First-principles data

## VFeCl6, two-dimensional (2D) nanosheet
PBEsol results
electron work function: 6.15 eV

## GaNbS4, two-dimensional (2D) nanosheet
PBEsol results
electron work function: 6.07 eV

## TaSe2, sheet
AM05 results
electron work function: 5.46 eV

## WSeTe, two-dimensional (2D) nanosheet, uniaxial Δa/a0 = +6%, with a the shortest lattice vector
vdW-DF2 results
electron work function: 5.27 eV